With MACE-MPA-0+D3(BJ) (machine-learned potential), we obtain for ZnMgFeH₆ [F4̄3m] an E_form of -0.2 eV atom⁻¹. With revTPSS, we obtain for antiperovskite Sc₃AlN (remark: doubtful: it includes the strain energy of another functional's geometry) an E_form of -1.1 eV atom⁻¹. With PBE, we obtain for SrPbSn₂O₆ [P4/mmm] an E_form of -1.8 eV atom⁻¹. With PET-MAD-S 1.6 (machine-learned potential), we obtain for YZn₃PAs₂ [P6̄m2] an E_form of -0.5 eV atom⁻¹. Calculations on BeGeBi2 [R3m] with PBE yield an E_form of 0.3 eV atom⁻¹. With PBEsol, we obtain for Pt₃PdGe₂Si₂ [Pm] an E_form of -0.6 eV atom⁻¹. Calculations on Ge₃C [P6₃mc] with MS2 (remark: doubtful: it includes the strain energy of another functional's geometry) yield an E_form of 0.6 eV atom⁻¹. With MACE-MPA-0 (machine-learned potential), we obtain for YZr3 [Pm-3m] an E_form of 0.1 eV atom⁻¹.